Calculated properties

the first transition state in the aqueous cleavage of the Ga-O bond of Ga(OH)2(H2O)-OSn(OH)3 (a cluster model of an oxide of In, Ga, Zn or Sn, such as IGZO or ITO) by HF with H3O⁺, 3 further explicit waters, etchant at 1 mol/L, its parts already together, a path on which the metal first binds the new group; at this point: Ga-F forms and 2 H transfers by ωB97M-V/SMD//B3LYP-D4 -> Wiberg bond order between the central Ga and the leaving O 0.43, charge of the central Ga in Knizia's intrinsic atomic orbital scheme 1.33 e, net atomic charge of the leaving O from IAO population analysis -0.83 e, Ga-F WBO (bond being formed) 0.15